Simulation summary

Within PBEsol on HSE06 geometries, interstitial O (charge -2; 4.1 Å into the amorphous SiO2 from the interface; nearest its centre are O at 0.0 Å, Si at 1.6 Å and Si at 1.7 Å) in a stack of interface model of orthorhombic HfO$_{2}$(100) on a-SiO$_{2}$ (remark: atoms' shifts narrowly missed their lab check; one small model of the interface; atoms move off their sites) is found to have a defect-induced initial-state Si 2p core-level shift for one atom 1.6 Å from the defect center of -0.86 eV, a defect-induced initial-state Si 2p core-level shift for one atom 1.7 Å from the defect center of -1.37 eV, a defect-induced initial-state O 1s core-level shift for one atom 2.4 Å from the defect center of -2.47 eV, a defect-induced chemical shift of the oxygen 1s binding energy (initial state, one atom, lower-valued of 2 environments at 2.5 Å from the defect centre) of -1.84 eV, a defect-induced ΔE$_{B}$(O 1s) (initial state, one atom 2.5 Å from the defect center, higher of 2 distinct values there) of -0.96 eV and a defect-induced initial-state O 1s core-level shift for one atom 2.7 Å from the defect center of -0.64 eV. Within r2SCAN, the 24 Ga atoms in amorphous InGaZnO$_{4}$ generated with a cooling rate of 3 K/ps (non-defective cell, melt-quench realization 4) (remark: not checked against measurements; a learned potential made the glass) is found to have a width (standard deviation) of the distribution of initial-state 1s shifts over gallium atoms of 0.23 eV, a most negative initial-state Ga 1s XPS chemical shift from the mean binding energy of -0.66 eV and a highest Ga 1s binding energy shift from the atoms' average in the initial-state approximation of 0.41 eV. Within r2SCAN, a Zn atom (neighbours O at 1.91, 2.04 and 2.08 Å; nearest metal Zn at 2.58 Å; 2.01 Å from the defect) with the most spin in its sphere at an O vacancy holding one H (charge 0; as H on metal; the missing O was bonded to 4 Zn; nearest metals Zn at 2.0 Å, Zn at 2.0 Å, Zn at 2.0 Å, Zn at 2.2 Å and Zn at 3.2 Å) in amorphous In-Ga-Zn oxide (In:Ga:Zn = 1:3:6) (remark: not checked against measurements; a learned potential made the glass; it may ionize in a larger cell; the isotropic part lacks core polarization; this form is never the stable one in HSE06) is found to have an a$_{iso}$(⁶⁷Zn) of 418 MHz, a ⁶⁷Zn hyperfine principal value (smallest in magnitude) of 406 MHz, an intermediate-magnitude ⁶⁷Zn A-tensor principal component of 408 MHz and a ⁶⁷Zn hyperfine tensor eigenvalue of greatest magnitude of 440 MHz. Within HSE06-D3(BJ)//r²SCAN+rVV10, the reaction Ti(CH3)3* + F* + Al(CH3)3(g) → Ti(CH3)4* + AlF(CH3)2(g) at a top Ti atom (originally bonded to 4 O and 2 F) on fluorinated anatase TiO$_{2}$(101) (10.3 F nm⁻²) (simulation cell with a 1.16 nm² cross-section parallel to the surface) (remark: not checked against measurements; a state may be metastable) is found to have a reaction energy ΔE for taking up the ligand of 0.36 eV. Within harmonic transition-state theory on RPBE//rev-vdW-DF2, the reaction CHCCHCHCCHO* → CHCCHCHC* + HCO* on W(110) is found to have a log10(k$_{f}$/s⁻¹) at 200 °C of 5.0, a log10(k$_{f}$/s⁻¹) at 300 °C of 6.4, a log10(k$_{f}$/s⁻¹) at 400 °C of 7.5 and a log10 k$_{b}$ (s⁻¹ per site, unit coverages) at 300 °C of 1.4. Within optB88-vdW//rev-vdW-DF2, the H-transfer step from adsorbed CH$_{3}$N(CH$_{2}$)CH$_{3}$ to the Pt(111) surface, CH$_{3}$N(CH$_{2}$)CH$_{3}$* → CH$_{3}$N(CH$_{2}$)CH$_{2}$* + H* (remark: not checked against measurements) is found to have a reaction energy with each species adsorbed separately of -0.02 eV. Within HSE06 on r²SCAN geometries, an In atom (bonded to 5 O; 3.99 Å from the defect) at interstitial H (charge -1; as a hydroxyl; nearest metals Ga at 2.3 Å, In at 2.5 Å, In at 2.8 Å, In at 3.1 Å and In at 3.4 Å) in amorphous indium gallium oxide with an atomic In:Ga ratio of 1:1 (remark: such values missed their lab check, which had only other elements; a learned potential made the glass; metals trap two of the electrons, and in HSE06 such forms are almost never as stable as charge +1; includes a lasting rearrangement of the glass) is found to have a C_Q(¹¹⁵In) of 187 MHz. Within r2SCAN, interstitial O in a heterostructure of monoclinic ZrO$_{2}$(010) between TiN(001) electrodes carrying 5.5 extra O per square nanometre (in the electrode, 2.4 Å from interface 1, 9.2×10¹³ cm⁻²) (remark: one site in one model; the defect moves or rebonds away from this site; not checked against measurements) is found to have a formation energy at the metal gate Fermi level, chemical potential from O$_{2}$ molecules of -0.86 eV. Within CCSD(T)//ωB97X-D3(BJ), the gas-phase dissociative electron attachment e⁻ + MoO(OMe)2 → MoO(OMe) + OCH3⁻ (remark: not checked against measurements; some of this molecule's thresholds have a large triples correction; a ground state's spin is unsure) is found to have a 0 K thermochemical threshold energy of 2.46 eV. Within r²SCAN+rVV10, antipolar orthorhombic (Pbca) Hf$_{0.5}$Zr$_{0.5}$O$_{2}$ doped with 6.25 cat.% Ge (in-plane lattice fixed to the polar phase's (111) plane at +1% biaxial strain, most stable orientation of this phase, one Hf$_{15}$Zr$_{15}$Ge$_{2}$O$_{64}$ special quasirandom structure) is found to have a mean q$_{B}$(Ge) of 2.47 e, a mean q$_{B}$(Hf) of 2.73 e, a mean q$_{B}$(Zr) of 2.69 e and a mean q$_{B}$(O) of -1.35 e. Within LDA, Pca2_1 ZrO$_{2}$:(La,Al) with 3.12% La and 3.12% Al on the cation sublattice and 1.56% charge-compensating V_O on the O sublattice (σ = 0, Zr$_{30}$LaAlO$_{63}$ SQS (one configuration), lowest path found for P reversal of 32 f.u., no constraint on the path) (remark: not checked against measurements) is found to have a ferroelectric switching barrier of 23.3 meV per formula unit. C on O's site in a stack of amorphous SiO2 between Mo(110) electrodes with 1.8 more O per nm² (9.0 Å from the electrode's outer plane at interface 1, in the amorphous SiO2, at a site bonded to 2 Si, 8.9×10¹³ per cm²) was studied in r2SCAN (remark: one site in one model), where its charge state adopted at the electrode's Fermi energy equals 0.00 e, its electron transfer to the electrode from the defect (QTAIM/Bader), number of electrons equals -0.04, its carbon Bader charge equals -1.54 e and its d$_{min}$ of the C atom (bond to Si) equals 1.79 Å. ScBe5 (P6/mmm) (r2SCAN structure) was studied in LAK + Boltzmann transport with a constant mean free path (remark: the same calculation in r2SCAN missed its lab check), where its low-field ordinary Hall constant at 295 K for a field applied along the a direction (positive if hole-like) equals 2.36 ×10⁻¹⁰ m³/C, its ordinary part of the weak-field Hall coefficient at 295 K for H//c (R$_{H}$ < 0 if electron-like) equals 0.095 ×10⁻¹⁰ m³/C and its ordinary Hall coefficient R$_{0}$ in the weak-field limit at 295 K, averaged over directions (negative for electron-like carriers) equals 1.61 ×10⁻¹⁰ m³/C. The reaction Ru(PhEt)(Et-chd) → C16H21Ru* + H* (by C-H scission; Ru(PhEt)(Et-chd) = (1-ethyl-1,4-cyclohexadiene)(ethylbenzene)ruthenium) on amorphous WO$_{3}$, OH coverage 4.1 nm⁻² (native WOx model) (cell footprint 1.46 nm²) was studied in rev-vdW-DF2//r²SCAN+rVV10 (remark: r2SCAN+rVV10 missed its lab check on barriers; a lower path may exist; an electron probably moves on adsorption; crowded by its periodic images; may be too low, as electrons probably enter the slab's coarsely sampled conduction band; one patch of a glass that a learned potential made; the adsorbed molecule is an ion; the path was followed in a higher electronic state), where its E$_{a}$ from the adsorbed state equals 1.34 eV. Within HSE06, N_O in amorphous In-Ga-Zn-O (In:Ga:Zn = 3:1:2) (host O site with Ga/Zn/In/In neighbours originally at 1.88/1.98/2.11/2.27 Å) (remark: a learned potential made the glass; not checked against measurements, and a related check on crystals missed; one site in one model; may include the glass's own relaxation) is found to have a charge-state transition level (1+/1−) referenced to the VBM of 1.25 eV. Within HSE06-D3(BJ)//r²SCAN+rVV10 with a ωB97M-V cluster correction, the reaction GeH3* + H* → GeH2* + H2(g) (elimination from an adsorbed fragment; the group's H leaves with the other site's H) at the two atoms of one dimer (Ge-GeH3 and Ge-H) on otherwise H-covered Ge(001) with a (2×1) reconstruction (cell cross-section 2.56 nm² parallel to the surface) (remark: not checked against measurements; the path's product lies well above the lowest) is found to have a reaction energy with products at infinite separation of 1.79 eV, a reaction energy, final state = products on the surface before desorption of 1.74 eV and an energy of desorption of the gaseous product of 0.05 eV. Within r²SCAN-D4/SMD//B3LYP-D4 with no outer waters and a literature proton hydration energy, the aqueous equilibrium [TiCl(OH)(H2O)4]²⁺ ⇌ [TiOCl(H2O)4]⁺ + H⁺ (remark: the same calculation in ωB97M-V/SMD missed its lab check; the method's mean absolute error on like measurements is 4.0 log units) is found to have a −log₁₀ K$_{a}$ (T = 25 °C) of -9.3. gaseous PMe2(NCO)⁻ (doublet, in loosely held pieces, anion of: (isocyanato)dimethylphosphine) was studied in ωB97X-D3(BJ) (remark: the ion is at best metastable), where its zero-point energy correction equals 2.352 eV. dissociative electron attachment to gas-phase VO$_{2}$(OH) forming OH⁻ and VO$_{2}$ was studied in B2GP-PLYP-D3(BJ)//ωB97X-D3(BJ) (remark: not checked against measurements), where its 0 K thermochemical threshold energy equals 3.30 eV. Within scalar-relativistic LDA, an isolated neutral Cd–Xe atom pair (pair energy minus the sum of the isolated-atom energies, lowest state found) (remark: not checked against measurements) is found to have an interatomic potential at 0.8 Å of 728.9 eV, an interatomic potential at 0.9 Å of 465.1 eV, an interatomic potential at 1 Å of 295.3 eV, an interatomic potential at 1.1 Å of 189.3 eV, an interatomic potential at 1.2 Å of 123.5 eV and an interatomic potential at 1.3 Å of 82.24 eV. a layer of adsorbed CO on Si-terminated hexagonal MoSi$_{2}$(10-11) (1.07 nm² of surface per periodic cell) was studied in rev-vdW-DF2 (remark: the surface itself rearranges), where its work function for an areal density of 11.2 adsorbates per nm² equals 6.27 eV and its mean Bader charge per adsorbate at 11.2 per nm² equals -0.68 e. Within PBEsol, skutterudite LaOs$_{4}$As$_{12}$ (at the r2SCAN equilibrium geometry) is found to have a ρ₀λ figure of merit in the constant-mean-free-path approximation of 30.7 ×10⁻¹⁶ Ω m². Within r²SCAN+rVV10, an O atom (bonded to C, and to Al of the surface) of intact adsorbed CF3COOH on pristine NiAl(110) (adsorbed at a surface density of 1.08 × 10¹⁴ per cm²) is found to have an interatomic distance between bonded O and C atoms of 1.35 Å, a d(O–Al_surf) of 1.80 Å and a height relative to the topmost heavy atom of the surface before adsorption of 1.8 Å. Randomly placed interstitial O atoms in IrAl (Pm-3m) (2.8 per 100 lattice sites) was studied in PBEsol, where its D$_{calc}$ equals 13.3 g/cm^3 and its ΔV/V$_{0}$ vs. the defect-free crystal with equal site count (uncertainty ≥ 0.5 percentage points) equals 2.4 %.